1. Mo at the Σ5 (210)[001] symmetric tilt grain boundary in fcc Ir, one solute atom per 0.83 nm²: DFT (PBEsol) (remark: the same calculation in r2SCAN missed its lab check) impurity segregation energy from substitutional solution in bulk iridium, energetically most favourable site (negative if bound) -0.09 eV